First-principles data

1. CsCl-type ruthenium monosilicide: DFT (r2SCAN) maximum phonon frequency 489 cm^-1, arithmetic mean of the phonon frequencies 251 cm^-1, Debye temperature ΘD based on the mean phonon frequency ⟨ω⟩ 482 K, max. phononic bandgap width 0 cm^-1, zero-point energy (ZPE) 46.7 meV atom⁻¹, heat capacity per unit mass at constant volume and 298 K 0.339 J/g·K
2. Ba2ZnUO6 (Fm-3m), holes: HSE06 + spin-orbit coupling largest ratio of power factor to scattering time at 300 K 21 ×10¹⁰ W/(m K² s), largest ratio of power factor to scattering time at 600 K 45 ×10¹⁰ W/(m K² s), largest ratio of power factor to scattering time at 900 K 53 ×10¹⁰ W/(m K² s)